- hexagonal SrTi₂H₆ (space group P6₃/mmc): r²SCAN D_calc 3.66 g/cm3, energy relative to competing phases 70 meV per atom, E_coh 3.31 eV/atom, electronic density of states at the Fermi level N(E_F) 0.05 per eV per atom
- SrTi3O4 (space group Ccc2): r²SCAN+U D_calc 4.68 g/cm3, energy relative to competing phases 228 meV per atom
- triclinic Sc₃MoN₅ (space group P1): r²SCAN D_calc 4.50 g/cm3, energy relative to competing phases 147 meV per atom, E_coh 6.09 eV/atom
- tetragonal BiCoO₃ (space group P4mm): r²SCAN D_calc 8.00 g/cm3, energy relative to competing phases 45 meV per atom, E_coh 4.37 eV/atom